Formula	Space group	System	measured	Functional	Remark	Result
CrBr2	C2/m, #12	at 6 GPa	-	r2SCAN+rVV10	not the ground state	lowest ω_opt(Γ) (< 0 if imaginary) 97.35 cm⁻¹
Ag2S	Cmce	-	Ag2S (P21/c): band gap 1.14 eV	TPSS	-	calculated band gap 0.00 eV
ordered Ta0.5Nb0.5N	C2/m, #12	at 1.5 GPa	-	MACE-MPA-0 (machine-learned potential)	-	average volume per atom 11.3 Å³/atom
ordered Ta0.6Nb0.4C	C2/m, #12	+1.2% biaxial strain in the (010) plane	-	PBEsol	-	density of electronic states g(E) within roughly 0.2 eV on either side of the Fermi level 0.339 states/eV per atom; ΔE vs. the undeformed cell 5.891 meV/atom; average in-plane stress (tensile positive) 7.784 GPa
ordered In0.5Ga1.5BP3	P3m1, #156	-	-	PBEsol	-	ρ 4.114 g/cm3; average nearest-neighbor distance 2.179 Å; a-axis lattice constant 3.654 Å; c-axis lattice parameter 18.55 Å; average P-site bond length (first coordination sphere) 2.242 Å
Fe2Co21B6	Fm-3m, #225	-	-	MACE-MPA-0 (machine-learned potential)	-	incompressibility 227 GPa
ordered Mg0.5Zn0.5O	R-3m, #166	-	-	PBEsol	-	average volume per atom 9.5 Å³/atom
Cu2InGaO4	P-3m1	-	-	PBEsol	-	c33 414.1 GPa; c44 22.62 GPa; VRH Poisson's ratio 0.364; v_L (polycrystal) 5.671 km s⁻¹; S-wave velocity of the polycrystalline material 2.624 km s⁻¹; Debye temperature (elastic) 381.2 K
CTi3O8	R3m, #160	-	-	PBEsol	-	ρ 1.994 g/cm3; average nearest-neighbor distance 1.612 Å; a-axis lattice constant 5.414 Å; c-axis lattice parameter 27.91 Å; average Ti-site bond length (4 nearest neighbors) 1.796 Å
Mg3SiGe2N6	C2/m, #12	-	-	r2SCAN	-	average Mg-site bond length (6 nearest neighbors) 2.179 Å
Pb2SnTiO6	Pmm2, #25	-	-	HSE06	-	calculated E_g (direct) 3.087 eV
ordered WSe1.75Te0.25	P3m1, #156	-	-	PET-MAD-S 1.6+D3(BJ) (machine-learned potential)	-	average volume per atom 21.3 Å³/atom
SnBi	I-4m2, #119	-	-	PBEsol	-	density of electronic states g(E) within roughly 0.2 eV on either side of the Fermi level 0.541 states/eV per atom; Fermi velocity averaged over the Fermi surface 10.53 10⁵ m/s
CaMg14Ta	P-6m2, #187	-	-	PBEsol	-	density of electronic states g(E) within roughly 0.4 eV on either side of the Fermi level 0.593 states/eV per atom
HfTiMoN3	P3m1, #156	-	-	PBEsol	-	a-axis lattice constant 3.064 Å; c-axis lattice parameter 7.518 Å; ρ 9.901 g/cm3; average nearest-neighbor distance 2.152 Å
Ba2SnTiO6	Fm-3m, #225	+2% biaxial strain in the (001) plane	-	PBE	-	lowest ω_opt(Γ) (< 0 if imaginary) 100.8 cm⁻¹; orientationally averaged electronic relative permittivity ε_r,∞ 5.407; direction-averaged n(0) 2.325; n_e − n_o 0.000